Calculations on oxygen vacancy near the Al$_{2}$O$_{3}$/GaN(0001) interface (2.7 Å into the amorphous Al2O3 from interface 1, the Ga face, (0001), of GaN against Al2O3, total charge 0, reaction: the O vacancy + H2 → 2 H on its cations) with HSE06 + transition-state theory with a kT/h prefactor (remark: one path at one site in one model; the reactants have a lower arrangement; not checked against measurements) yield a log10(k$_{forward}$ [s⁻¹]), ZPE included, at 125 °C of 10.9 and a log10(k$_{forward}$ [s⁻¹]), ZPE included, at 400 °C of 11.9.
With HSE06 + transition-state theory with a kT/h prefactor, we obtain for an N dangling bond (backed by two Si and one Al) near the interface of Si3N4 on the polar faces of Al0.25Ga0.75N (1.2 Å into the amorphous Si3N4 from interface 1, the metal face, (0001), of Al0.25Ga0.75N against Si3N4, total charge +1, reaction: N-H + H on an anion → bare N + H2) (remark: one path at one site in one model; an end point may not be fully relaxed; more than one step, with one saddle converged; a lower spin state wasn't relaxed; not checked against measurements) a log10(k$_{forward}$ [s⁻¹]), ZPE included, at 125 °C of -47.2 and a log10(k$_{forward}$ [s⁻¹]), ZPE included, at 400 °C of -22.4.
With RPBE + transition-state theory with a kT/h prefactor, we obtain for a near-interface Si dangling bond with three N back-bonds at Si$_{3}$N$_{4}$ on both polar faces of GaN (5.1 Å into the amorphous Si3N4 from interface 2, the N face, (000-1), of GaN against Si3N4, total charge 0, reaction: among the atoms of Si-H + NH3, a step that breaks Si-H, Si-H and N-H and forms Si-H, Si-H and H-N) (remark: one path at one site in one model; a more direct path may be much lower; not checked against measurements) a log10(k$_{forward}$ [s⁻¹]), ZPE included, at 125 °C of -10.8, a log10(k$_{forward}$ [s⁻¹]), ZPE included, at 400 °C of -0.9, a log10 of the backward rate constant in s⁻¹, including ZPE correction, at 125 °C of -10.8 and a log10 of the backward rate constant in s⁻¹, including ZPE correction, at 400 °C of -0.9.
Calculations on oxygen vacancy (V_O) close to the interface between amorphous Al$_{2}$O$_{3}$ and amorphous InGaZnO$_{4}$ (1.4 Å into the amorphous Al2O3 from interface 2, total charge 0, reaction: the O vacancy + H2 → 2 H on its cations) with r²SCAN+rVV10 + transition-state theory with a kT/h prefactor (remark: one path at one site in one model; not checked against measurements) yield a log10(k$_{forward}$ [s⁻¹]), ZPE included, at 125 °C of -2.7, a log10(k$_{forward}$ [s⁻¹]), ZPE included, at 400 °C of 3.9, a log10 of the backward rate constant in s⁻¹, including ZPE correction, at 125 °C of -10.9 and a log10 of the backward rate constant in s⁻¹, including ZPE correction, at 400 °C of -0.9.
Calculations on oxygen vacancy (V_O) close to the interface between amorphous HfO$_{2}$ and amorphous InGaZn$_{4}$O$_{7}$ (2.9 Å into the amorphous InGaZn4O7 from interface 2, total charge +2, reaction: H in the O vacancy + H on a nearby anion → the vacancy + H2) with HISS + transition-state theory with a kT/h prefactor (remark: one path at one site in one model; the reactants have a lower arrangement; not checked against measurements) yield a log10(k$_{forward}$ [s⁻¹]), ZPE included, at 125 °C of 2.6 and a log10(k$_{forward}$ [s⁻¹]), ZPE included, at 400 °C of 7.0.
Calculations on a dangling orbital on nitrogen bridging two Si atoms close to where nitrided SiO$_{2}$ meets the (001) face of silicon (1.9 Å into the amorphous SiO2 from interface 2, total charge -1, reaction: N-H + H in a bond of the channel → bare N + H2) with HISS + transition-state theory with a kT/h prefactor (remark: one path at one site in one model; the bonds that change differ from those named; not checked against measurements) yield a log10(k$_{forward}$ [s⁻¹]), ZPE included, at 125 °C of -2.1 and a log10(k$_{forward}$ [s⁻¹]), ZPE included, at 400 °C of 4.2.
Calculations on a Ge dangling bond with three Ge back-bonds in the near-interface region of Ge(001) covered by GeO$_{2}$ (0.9 Å into the Ge from interface 1, total charge 0, reaction: Ge• + H2 → Ge-H + H) with HISS + transition-state theory with a kT/h prefactor (remark: one path at one site in one model; not checked against measurements) yield a log10(k$_{forward}$ [s⁻¹]), ZPE included, at 125 °C of -3.0 and a log10(k$_{forward}$ [s⁻¹]), ZPE included, at 400 °C of 3.7.
Calculations on a Si₂Ge≡Ge• centre near the SiO$_{2}$/relaxed Si$_{0.25}$Ge$_{0.75}$(001) interface (0.9 Å into the Si0.25Ge0.75 from interface 1, total charge 0, reaction: Ge-H → bare Ge + H in a nearby bond) with HSE06 + transition-state theory with a kT/h prefactor (remark: one path at one site in one model; this method missed its lab check) yield a log10(k$_{forward}$ [s⁻¹]), ZPE included, at 125 °C of -14.5 and a log10(k$_{forward}$ [s⁻¹]), ZPE included, at 400 °C of -3.1.